compound; symmetry; system; method; volume per atom [A^3/atom]
trigonal PtZrSSe3; P3m1, No. 156; -; optB88-vdW; 23.6
monoclinic TaLuSe4; P2/c, No. 13; -2% uniaxial strain along [010]; HSE06; 24.3
trigonal HgB2Si8N8; P-3m1, No. 164; -; PBEsol+D3(BJ); 18.2
trigonal SnGe2; P-3m1, No. 164; -; GFN1-xTB (tight binding); 27.0
trigonal GeSi6C; P3m1, No. 156; -; HSE06; 17.9
CuAuAg4; C2/m; -; EAM (force field); 16.2
InGa4P3As2; R3m; +1.5% uniaxial strain along [11-20]; SevenNet-0+D3(BJ) (machine-learned potential); 22.2
CoIr3Sb4S4; R3; -; SevenNet-0 (machine-learned potential); 18.4